## NiAgCu2 [P2/m]
DFT (LDA) results
bulk modulus: 187 GPa

## monoclinic IrAuS₄ [P2/m]
DFT-PBEsol results
bulk modulus: 64 GPa

## orthorhombic Mn₅Os [Amm2]
MACE-MPA-0 (machine-learned potential) results
bulk modulus: 201 GPa

## rhombohedral InGa₂Al₃P₆ [R3]
GFN1-xTB (tight binding) results
bulk modulus: 71 GPa

## monoclinic Pt₂CuAl [P2/m]
MACE-MPA-0 (machine-learned potential) results
bulk modulus: 186 GPa

## monoclinic Hf₃Ti₅C₄S₂O₂ [Pm]
MACE-MPA-0 (machine-learned potential) results
bulk modulus: 184 GPa

## tetragonal ZrCdMg₂ [P4/mmm]
PET-MAD-S 1.6 (machine-learned potential) results
bulk modulus: 61 GPa

## tetragonal CrIr₂Zn [P4/mmm]
SOGGA results
bulk modulus: 279 GPa

## tetragonal BaRuAs [P4/nmm]
r²SCAN+D3(BJ) results
bulk modulus: 34 GPa

## NbNi3 [P21/m]
MACE-MPA-0 (machine-learned potential) results
bulk modulus: 222 GPa

## Mg3RuPd2Sn3 [P-62m]
PET-OMAD-S (machine-learned potential) results
bulk modulus: 101 GPa

## rhombohedral AgZn₄As₃ [R3̄m]
PET-OMAD-S (machine-learned potential) results
bulk modulus: 66 GPa

## InHfZr2N4 [P2/m]
DFT-r2SCAN results
bulk modulus: 240 GPa

## orthorhombic LaNiGaSi [Cmcm]
MACE-MPA-0 (machine-learned potential) results
bulk modulus: 78 GPa

## HfSe2 [R-3m]
DFT (LDA) results
bulk modulus: 38 GPa

## monoclinic Zn₅S₂SeTe₂ [Cm]
PET-OMAD-S (machine-learned potential) results
bulk modulus: 60 GPa

## Cu3In2Sn3 [R-3m]
MACE-MPA-0 (machine-learned potential) results
bulk modulus: 56 GPa

## tetragonal Ta₂NbMo₅ [I4/mmm]
DFT-PBEsol results
bulk modulus: 252 GPa

## GdCu2Al3 [P6/mmm]
DFT-PBEsol results
bulk modulus: 104 GPa

## cubic PuIn₂ [Fd3̄m]
DFT (LDA) results
bulk modulus: 72 GPa

## V2CrFe [Fm-3m], on the lattice of V2MoFe
DFT-r2SCAN results
remark: doubtful
bulk modulus: 109 GPa

## monoclinic La₃Cd₂Sn₄ [C2/m]
DFT-PBEsol results
bulk modulus: 56 GPa

## tetragonal Sr₅Pd [P4/mmm]
DFT-PBEsol results
bulk modulus: 18 GPa

## rhombohedral La₃SeO₃ [R3̄]
SevenNet-l3i5 (machine-learned potential) results
bulk modulus: 77 GPa

## tetragonal Pt₄Cd₃Al [I4/mmm], lattice parameters set to Pt₄Zn₃Al values
SevenNet-0 (machine-learned potential) results
bulk modulus: 277 GPa

## cubic VNi₂Al [Fm3̄m]
DFT-r2SCAN results
bulk modulus: 200 GPa

## In2HgTe2 [P21/m]
PET-OMAD-S (machine-learned potential) results
bulk modulus: 34 GPa

## orthorhombic YGa₃N₄ [Pmm2]
GFN1-xTB (tight binding) results
bulk modulus: 89 GPa

## monoclinic Pb₂LaNbO₆ [C2/m]
DFT-r2SCAN results
bulk modulus: 97 GPa

## Nb2WCo5Ni4 [Pmm2]
SevenNet-l3i5 (machine-learned potential) results
bulk modulus: 226 GPa

## tetragonal MnV₅Cr₂ [I4/mmm], lattice parameters set to TiV₅Cr₂ values
SevenNet-l3i5 (machine-learned potential) results
bulk modulus: 149 GPa

## monoclinic Co₂Pt₄Ni₃ [C2/m]
PET-OMat-S (machine-learned potential) results
bulk modulus: 206 GPa